1. BaSr2Hf2O7 (I4/mmm): DFT-r2SCAN in-plane electron effective mass m*ab 0.36 m₀, effective electron mass in the c direction 28 m₀
2. RbAlH2 (Pnma): DFT-r2SCAN me*[010] 0.11 m₀, effective electron mass in the c direction 0.95 m₀, electron effective mass along a 1.5 m₀
3. Na2Mn2(C2O4)(SO3)2·2H2O (C2/c): r2SCAN+U+rVV10 effective electron mass in the c direction 10 m₀, me*[010] 40 m₀
4. C15H17N3 (P-1): r2SCAN+rVV10 me* at 14° from [1−1−1] 1.8 m₀, electron effective mass at 16° from the b axis 10 m₀, me* at 17° from [1−11] 19 m₀
5. RbLiMgSe2 (C2/m): r2SCAN+rVV10 me*[010] 0.26 m₀, me* at 7° from [101] 0.29 m₀, me* at 11° from [10−1] 0.32 m₀
6. CaTi2O5 (Cmcm): DFT-r2SCAN electron effective mass along a 1.4 m₀, effective electron mass in the c direction 2.5 m₀, me*[010] 28 m₀
7. C12H7NO3 (P-1): r2SCAN+rVV10 me* at 14° from [10−1] 3.7 m₀, electron effective mass at 15° from the b axis 5.2 m₀, effective mass mn* for electrons 22° away from the a axis 11 m₀
8. KSrNbSe4 (P21/m): r2SCAN+rVV10 me*[010] 0.63 m₀, me* at 4° from [10−1] 1.4 m₀, me* at 18° from [101] 3.5 m₀
9. Zn(HSO4)2 (P21/c): DFT-r2SCAN me*[010] 0.50 m₀, electron mass in a direction 2° away from the perpendicular to the b–c plane 0.55 m₀, effective mass of electrons at an angle of 2° to the crystallographic c axis 0.66 m₀
10. Li2NbS3 (P-1): DFT-r2SCAN me* at 23° from [1−10] 0.62 m₀, me* at 9° from [01−1] 0.99 m₀, me* at 2° from [111] 9.0 m₀
11. K2Fe(HPO4)(H2PO4)F2 (P21): r2SCAN+U electron effective mass along a 12 m₀
12. piemontite (Ca2MnAl2Si3O12(OH)): r2SCAN+U me* at 3° from [101] 6.9 m₀, me*[010] 19 m₀